Calculated properties

Crystal	Symmetry	System	Functional	Calculated band gap [eV]
GeBi6Te10	R-3m	biaxially strained by -3.6% in the (0001) plane, cell otherwise fixed	HSE06+D3(BJ)	0.7